HgCd2S3 (Cc) was studied in HSE06, where its average volume per atom equals 26 Å^3/atom.